DFT results

Calculations on a surface Cu atom (bonded to 9 Cu, and to Ir of the adsorbate; 0.1 Å above the adsorbate-free surface's top heavy atom; one of 4 alike) beside intact adsorbed (1,3-cyclohexadiene)(methylcyclopentadienyl)iridium on clean Cu(111) (coverage 0.67 × 10¹⁴ cm⁻²) with RPBE ΔSCF on r2SCAN+rVV10 geometries (remark: its lab check passed, but had no case like this; partly dissociated, with a bond stretched by over 18%) yield a Cu 2p3/2 binding energy (referenced to the Fermi level, calibrated to one measured line) of 932.45 eV and a Cu 2p3/2 chemical shift referenced to the substrate's own Cu 2p3/2 line of -0.36 eV.